DFT results

## LiTa3B8 (space group P6/mmm)
r2SCAN results
density: 9.58 g/cm³
energy above competing phases: 62 meV/atom
cohesive energy: 6.86 eV/atom
states at Fermi level: 0.21 per eV per atom